First-principles data

Within r²SCAN+D3(BJ), C7H8N4S (P21) (remark: doubtful: the cell isn't fully relaxed) is found to have a harmonic mean of the directional hole effective masses of 3.582 m_0. Within LDA, SnPbMg2Se2Te2 (P3m1) is found to have a harmonic mean of the directional hole effective masses of 0.504 m_0. Within r²SCAN+D3(BJ), C2I4O2Pt2 (C2/c) (-0.75% biaxial strain in the (001) plane) (remark: doubtful) is found to have a harmonic mean of the directional hole effective masses of 2.007 m_0. C4H6N4O3S2 (P-1) ((100)-plane biaxial strain: -1%) was studied in LDA (remark: doubtful), where its harmonic mean of the directional hole effective masses equals 5.588 m_0.